Simulation summary

Compound & Symmetry & Theory & Result \\
\hline
ordered Ga0.75Al0.25P & P3m1 & GFN1-xTB (tight binding) & volume per atom 22 Å³/atom \\
Ga10Pt2ScY & Pmmm & optB88-vdW & electronic density of states near the Fermi level (within about 0.4 eV) 0.367 states/eV per atom \\